NbPt4Pd2, thin film exposing the (110) face, about 11 Å thick (on the ordered crystal's own axes) | hybrid DFT (HSE06) | work function φ 5.1 eV
LiNbOsSn (F-43m), (110)-oriented surface, 13.4 Å film | vdW-DF3-opt1 | work function φ 4.1 eV